DFT results

formula & space group & system & method & remark & result \\
\hline
baddeleyite (zirconia) & - & pair made of a niobium-on-zirconium substitution and a vacant oxygen site, charge +2, spin 1/2, on the O site with 3 Zr at a mean 2.09 Å, about C1 symmetry, nucleus: O with 1 Nb at 2.12 Å and 3 Zr at 2.16 to 2.30 Å, 2.12 Å from the atom with the most spin & PBEsol on HSE06 geometries & - & isotropic hyperfine parameter a for ¹⁷O -8.68 MHz; ¹⁷O anisotropic HFCC A$_{aniso}$ (A∥ = A$_{iso}$ + 2A_aniso) -3.93 MHz; ¹⁷O C$_Q$ -0.66 MHz; integrated spin magnetization in the atom's Voronoi volume 0.028 electrons \\
rutile germanium dioxide & P4$_2$/mnm & tungsten-on-germanium substitution, charge +1, spin 1/2, about D2h symmetry, nucleus: O with 3 Ge at 1.87 to 1.92 Å, 3.46 Å from the atom with the most spin, mean of 4 alike & r2SCAN on HSE06 geometries & in a test radical the isotropic part was over 25% off the all-electron value & isotropic hyperfine parameter a for ¹⁷O -7.20 MHz; ¹⁷O anisotropic HFCC A$_{aniso}$ (A∥ = A$_{iso}$ + 2A_aniso) -1.10 MHz \\
ordered Hf$_{0.5}$Zr$_{0.5}$O$_2$ & Pc & pair made of a silicon-on-hafnium substitution and a silicon-on-hafnium substitution, polar orthorhombic phase, Hf and Zr in alternate (001) planes, charge +1, spin 1/2, about C1 symmetry, nucleus: O with 1 Si at 1.75 Å and 2 Zr at 2.18 to 2.32 Å, 2.21 Å from the atom with the most spin & HSE06 & a lower, rearranged state exists & isotropic hyperfine parameter a for ¹⁷O -46.5 MHz; ¹⁷O anisotropic HFCC A$_{aniso}$ (A∥ = A$_{iso}$ + 2A_aniso) -40.6 MHz; ¹⁷O C$_Q$ -2.95 MHz; η$_Q$ 0.45; integrated spin magnetization in the atom's Voronoi volume 0.236 electrons; atomic s spin population ρ$_s$ (PAW sphere) 0.007 electrons \\
cubic yttrium oxide & - & zinc-on-yttrium substitution, charge -2, spin 1/2, on the Y site with 6 O at a mean 2.28 Å, about C1 symmetry, nucleus: O with 1 Zn at 2.01 Å and 3 Y at 2.23 to 2.29 Å, 2.01 Å from the atom with the most spin & DD-PBE0 on HSE06 geometries & this charge is never the stable one & isotropic hyperfine parameter a for ¹⁷O -57.4 MHz; ¹⁷O anisotropic HFCC A$_{aniso}$ (A∥ = A$_{iso}$ + 2A_aniso) -9.85 MHz; ¹⁷O C$_Q$ -2.14 MHz; integrated spin magnetization in the atom's Voronoi volume 0.071 electrons \\